Q: What does SG4 give for AgCu3Nb6 (Amm2, #38) (ε_biax = -1.5% in the (010) plane)?
A: The near-Fermi-level density of states (DOS, window half-width ≈ 0.2 eV) is 0.602 states/eV per atom.

Task: estimate the N12 result for ordered La2Se2.75S0.25 (Pm, #6) (remark: doubtful).
Answer: hole effective mass (harmonic mean over directions) 0.540 m₀